optB88-vdW//rev-vdW-DF2 gives the reaction IrH(PF3)4(g) + 5/2 (CH3)2NNH2(g) → Ir(s) + 2 HN(CH3)2(g) + 4 PF3(g) + HCN(g) + 2 NH3(g) (remark: this method missed its lab check, putting depositions too far uphill) a reaction energy (electronic) of 0.40 eV, a Gibbs reaction energy at 200 °C, all gases at 1 bar each of -4.17 eV, a Gibbs reaction energy at 300 °C, all gases at 1 bar each of -5.05 eV and a Gibbs reaction energy at 400 °C, all gases at 1 bar each of -5.92 eV.

RPBE//rev-vdW-DF2 predicts that the reaction 3 Al(C2H5)3(g) + IrF6(g) → IrAl(s) + 2 AlF3(g) + 9 C2H4(g) + 9/2 H2(g) (remark: this method missed its lab check, putting depositions too far uphill) has a reaction energy (electronic) of -7.88 eV, a Gibbs reaction energy at 200 °C, all gases at 1 bar each of -16.35 eV, a Gibbs reaction energy at 300 °C, all gases at 1 bar each of -17.84 eV and a Gibbs reaction energy at 400 °C, all gases at 1 bar each of -19.32 eV.

r2SCAN+rVV10//rev-vdW-DF2 gives the overall reaction RuCl₄(g) + 4 Al(CH₃)₃(g) → Ru(s) + 4 Al(CH₃)₂Cl(g) + 4 CH₃(g) (remark: this method missed its lab check, putting depositions too far uphill) a reaction energy (electronic) of -0.30 eV, a Gibbs reaction energy at 200 °C, all gases at 1 bar each of -2.60 eV, a Gibbs reaction energy at 300 °C, all gases at 1 bar each of -3.02 eV and a Gibbs reaction energy at 400 °C, all gases at 1 bar each of -3.43 eV.

r2SCAN+rVV10//rev-vdW-DF2 gives the reaction Rh(MeCp)(chd)(g) + 6 N2H4(g) → Rh(s) + 12 HCN(g) + 27/2 H2(g) (chd: 1,3-cyclohexadiene) (remark: this method missed its lab check, putting depositions too far uphill) a reaction energy (electronic) of 16.05 eV, a Gibbs reaction energy at 200 °C, all gases at 1 bar each of -0.19 eV, a Gibbs reaction energy at 300 °C, all gases at 1 bar each of -2.80 eV and a Gibbs reaction energy at 400 °C, all gases at 1 bar each of -5.44 eV.

RPBE//rev-vdW-DF2 predicts that the reaction Co(acac)3(g) + AlH3(N(CH3)3)(g) → CoAl(s) + 11/2 C2H4(g) + HCN(g) + 6 CO(g) + 5 H2(g) (acac: acetylacetonate) (remark: this method missed its lab check, putting depositions too far uphill) has a reaction energy (electronic) of 9.22 eV, a Gibbs reaction energy at 200 °C, all gases at 1 bar each of -3.63 eV, a Gibbs reaction energy at 300 °C, all gases at 1 bar each of -5.94 eV and a Gibbs reaction energy at 400 °C, all gases at 1 bar each of -8.25 eV.

r2SCAN+rVV10//rev-vdW-DF2 gives the overall reaction TaCl₅(g) + 5 Al(CH₃)₃(g) → Ta(s) + 5 Al(CH₃)₂Cl(g) + 5 CH₃(g) (remark: this method missed its lab check, putting depositions too far uphill) a reaction energy (electronic) of 6.11 eV, a Gibbs reaction energy at 200 °C, all gases at 1 bar each of 2.90 eV, a Gibbs reaction energy at 300 °C, all gases at 1 bar each of 2.31 eV and a Gibbs reaction energy at 400 °C, all gases at 1 bar each of 1.74 eV.

r2SCAN+rVV10//rev-vdW-DF2 predicts that the reaction MoH2Cp2(g) → Mo(s) + 5 C2H2(g) + H2(g) (remark: this method missed its lab check, putting depositions too far uphill) has a reaction energy (electronic) of 11.37 eV, a Gibbs reaction energy at 200 °C, all gases at 1 bar each of 6.93 eV, a Gibbs reaction energy at 300 °C, all gases at 1 bar each of 6.11 eV and a Gibbs reaction energy at 400 °C, all gases at 1 bar each of 5.27 eV.

rev-vdW-DF2 predicts that the reaction 2 Ru(dmbd)(CO)3(g) + 3 SiHCl3(g) → Ru2Si3(s) + 6 C2H2(g) + 6 CO(g) + H2(g) + 9 HCl(g) (dmbd: 2,3-dimethylbutadiene) (remark: this method missed its lab check, putting depositions too far uphill) has a reaction energy (electronic) of 24.78 eV, a Gibbs reaction energy at 200 °C, all gases at 1 bar each of 11.33 eV, a Gibbs reaction energy at 300 °C, all gases at 1 bar each of 8.89 eV and a Gibbs reaction energy at 400 °C, all gases at 1 bar each of 6.45 eV.

RPBE//rev-vdW-DF2 predicts that the reaction TiCl4(g) + 7/2 [AlI3]2(g) + 13/2 H2(g) → Al3Ti(s) + 4 AlClI2(g) + 13 HI(g) (remark: this method missed its lab check, putting depositions too far uphill) has a reaction energy (electronic) of 13.11 eV, a Gibbs reaction energy at 200 °C, all gases at 1 bar each of 8.01 eV, a Gibbs reaction energy at 300 °C, all gases at 1 bar each of 7.07 eV and a Gibbs reaction energy at 400 °C, all gases at 1 bar each of 6.15 eV.

r2SCAN+rVV10//rev-vdW-DF2 gives the reaction NiCp(NO)(g) + 4 SiHCl3(g) + 4 H2(g) → NiSi(s) + CpH(g) + 3 SiCl2(g) + 6 HCl(g) + NH3(g) + H2O(g) (remark: this method missed its lab check, putting depositions too far uphill) a reaction energy (electronic) of 5.63 eV, a Gibbs reaction energy at 200 °C, all gases at 1 bar each of 3.37 eV, a Gibbs reaction energy at 300 °C, all gases at 1 bar each of 2.84 eV and a Gibbs reaction energy at 400 °C, all gases at 1 bar each of 2.32 eV.

r2SCAN+rVV10//rev-vdW-DF2 predicts that the reaction 3 MoCl5(g) + 6 SiH3CH3(g) → Mo3Si(s) + 5 SiCl3CH3(g) + 17/2 H2(g) + CH4(g) (remark: this method missed its lab check, putting depositions too far uphill) has a reaction energy (electronic) of -13.23 eV, a Gibbs reaction energy at 200 °C, all gases at 1 bar each of -15.63 eV, a Gibbs reaction energy at 300 °C, all gases at 1 bar each of -16.08 eV and a Gibbs reaction energy at 400 °C, all gases at 1 bar each of -16.55 eV.

rev-vdW-DF2 predicts that the reaction SiH2I2(g) → 1/2 Si(s) + 1/2 SiI4(g) + H2(g) (remark: not checked against measurements) has a reaction energy (electronic) of -0.11 eV, a Gibbs reaction energy at 200 °C, all gases at 1 bar each of -0.29 eV, a Gibbs reaction energy at 300 °C, all gases at 1 bar each of -0.32 eV and a Gibbs reaction energy at 400 °C, all gases at 1 bar each of -0.35 eV.

r2SCAN+rVV10//rev-vdW-DF2 predicts that the reaction Mo((CH3)3CN)2(N(CH3)2)2(g) + Si2Cl6(g) + 4 H2(g) → MoSi2(s) + 2 CH3C(CH2)CH3(g) + 2 CH3NCH2(g) + 6 HCl(g) + 2 NH3(g) (remark: this method missed its lab check, putting depositions too far uphill) has a reaction energy (electronic) of 5.46 eV, a Gibbs reaction energy at 200 °C, all gases at 1 bar each of 0.76 eV, a Gibbs reaction energy at 300 °C, all gases at 1 bar each of -0.19 eV and a Gibbs reaction energy at 400 °C, all gases at 1 bar each of -1.12 eV.

optB88-vdW//rev-vdW-DF2 gives the reaction TaI5(g) + 13/8 Si2Cl6(g) + 39/8 H2(g) → TaSi2(s) + 5/4 SiI4(g) + 39/4 HCl(g) (remark: this method missed its lab check, putting depositions too far uphill) a reaction energy (electronic) of 6.88 eV, a Gibbs reaction energy at 200 °C, all gases at 1 bar each of 4.36 eV, a Gibbs reaction energy at 300 °C, all gases at 1 bar each of 3.85 eV and a Gibbs reaction energy at 400 °C, all gases at 1 bar each of 3.35 eV.

RPBE//rev-vdW-DF2 predicts that the reaction 50/3 CuAl2(s) + [Cu(Me-amd)]2(g) → 8/3 Al4C3(s) + 56/3 CuAl(s) + 4 AlN(s) + 9 H2(g) (Me-amd: N,N'-dimethylacetamidinate) (remark: this method missed its lab check, putting depositions too far uphill) has a reaction energy (electronic) of -9.84 eV, a Gibbs reaction energy at 200 °C, all gases at 1 bar each of -14.90 eV, a Gibbs reaction energy at 300 °C, all gases at 1 bar each of -15.51 eV and a Gibbs reaction energy at 400 °C, all gases at 1 bar each of -16.13 eV.

optB88-vdW//rev-vdW-DF2 predicts that the reaction IrF6(g) + 4/5 Si2H6(g) → IrSi(s) + 3/5 SiHF3(g) + 21/5 HF(g) (remark: this method missed its lab check, putting depositions too far uphill) has a reaction energy (electronic) of -9.54 eV, a Gibbs reaction energy at 200 °C, all gases at 1 bar each of -11.23 eV, a Gibbs reaction energy at 300 °C, all gases at 1 bar each of -11.62 eV and a Gibbs reaction energy at 400 °C, all gases at 1 bar each of -12.02 eV.

optB88-vdW//rev-vdW-DF2 predicts that the reaction 15/4 Cu(s) + SiH4(g) → 1/4 Cu15Si4(s) + 2 H2(g) (remark: not checked against measurements) has a reaction energy (electronic) of -0.25 eV, a Gibbs reaction energy at 200 °C, all gases at 1 bar each of -0.84 eV, a Gibbs reaction energy at 300 °C, all gases at 1 bar each of -0.95 eV and a Gibbs reaction energy at 400 °C, all gases at 1 bar each of -1.07 eV.

rev-vdW-DF2 gives the reaction Co(CO)3(NO)(g) + 2 SiH4(g) → CoSi2(s) + 3 CO(g) + 3/2 H2(g) + NH3(g) + H2O(g) (remark: this method missed its lab check, putting depositions too far uphill) a reaction energy (electronic) of -2.14 eV, a Gibbs reaction energy at 200 °C, all gases at 1 bar each of -4.03 eV, a Gibbs reaction energy at 300 °C, all gases at 1 bar each of -4.46 eV and a Gibbs reaction energy at 400 °C, all gases at 1 bar each of -4.89 eV.

rev-vdW-DF2 predicts that the reaction RhH(PF3)4(g) + Al(N(CH3)2)3(g) → RhAl(s) + 4 PF3(g) + 3 CH3NCH2(g) + 2 H2(g) (remark: this method missed its lab check, putting depositions too far uphill) has a reaction energy (electronic) of 4.10 eV, a Gibbs reaction energy at 200 °C, all gases at 1 bar each of -1.73 eV, a Gibbs reaction energy at 300 °C, all gases at 1 bar each of -2.78 eV and a Gibbs reaction energy at 400 °C, all gases at 1 bar each of -3.82 eV.

optB88-vdW//rev-vdW-DF2 gives the reaction NiCp(NO)(g) + 2 SiH3N(CH3)2(g) → NiSi2(s) + CpH(g) + 2 CH3NCH2(g) + 7/2 H2(g) + NO(g) (remark: this method missed its lab check, putting depositions too far uphill) a reaction energy (electronic) of 2.77 eV, a Gibbs reaction energy at 200 °C, all gases at 1 bar each of -0.41 eV, a Gibbs reaction energy at 300 °C, all gases at 1 bar each of -0.97 eV and a Gibbs reaction energy at 400 °C, all gases at 1 bar each of -1.55 eV.

r2SCAN+rVV10//rev-vdW-DF2 predicts that the reaction 2 Ir(CH2CHCH2)(CO)3(g) + 9 Al(CH3)3(g) → Ir2Al9(s) + 33/2 C2H2(g) + 6 CO(g) + 29 H2(g) (remark: this method missed its lab check, putting depositions too far uphill) has a reaction energy (electronic) of 52.17 eV, a Gibbs reaction energy at 200 °C, all gases at 1 bar each of 23.37 eV, a Gibbs reaction energy at 300 °C, all gases at 1 bar each of 18.63 eV and a Gibbs reaction energy at 400 °C, all gases at 1 bar each of 13.83 eV.

r2SCAN+rVV10//rev-vdW-DF2 gives the reaction W((CH3)3CN)2(N(CH3)2)2(g) + 2/3 Si3H8(g) → WSi2(s) + 2 CH3C(CH2)CH3(g) + 2 CH3NCH2(g) + 5/3 H2(g) + 2 NH3(g) (remark: this method missed its lab check, putting depositions too far uphill) a reaction energy (electronic) of 1.30 eV, a Gibbs reaction energy at 200 °C, all gases at 1 bar each of -2.96 eV, a Gibbs reaction energy at 300 °C, all gases at 1 bar each of -3.79 eV and a Gibbs reaction energy at 400 °C, all gases at 1 bar each of -4.62 eV.

RPBE//rev-vdW-DF2 gives the reaction 56/9 Al3Sc(s) + Sc(Me-amd)Cp2(g) → 14/3 Al4C3(s) + 47/9 ScH2(s) + 2 ScN(s) + 77/18 H2(g) (Me-amd: N,N'-dimethylacetamidinate) (remark: this method missed its lab check, putting depositions too far uphill) a reaction energy (electronic) of -3.13 eV, a Gibbs reaction energy at 200 °C, all gases at 1 bar each of -5.57 eV, a Gibbs reaction energy at 300 °C, all gases at 1 bar each of -5.62 eV and a Gibbs reaction energy at 400 °C, all gases at 1 bar each of -5.68 eV.

RPBE//rev-vdW-DF2 gives the reaction Ir(C2H4)2(acac)(g) → Ir(s) + 17/4 C(s) + CO2(g) + 15/4 CH4(g) (acac: acetylacetonate) (remark: this method missed its lab check, putting depositions too far uphill) a reaction energy (electronic) of -4.21 eV, a Gibbs reaction energy at 200 °C, all gases at 1 bar each of -6.68 eV, a Gibbs reaction energy at 300 °C, all gases at 1 bar each of -7.14 eV and a Gibbs reaction energy at 400 °C, all gases at 1 bar each of -7.59 eV.

RPBE//rev-vdW-DF2 gives the reaction [NiCl2]2(g) + 4 SiHCl3(g) → Ni2Si(s) + 3 SiCl4(g) + 4 HCl(g) (remark: this method missed its lab check, putting depositions too far uphill) a reaction energy (electronic) of -2.50 eV, a Gibbs reaction energy at 200 °C, all gases at 1 bar each of -3.15 eV, a Gibbs reaction energy at 300 °C, all gases at 1 bar each of -3.27 eV and a Gibbs reaction energy at 400 °C, all gases at 1 bar each of -3.40 eV.